Calculated properties

KRbMgZn2Se4 (No. 8); r²SCAN+D4; electron band mass: 0.23 m_0
Na2PtF6 (No. 225); DFT (PBEsol) (remark: doubtful); orientationally averaged effective hole mass (harmonic average): 3.349 m_0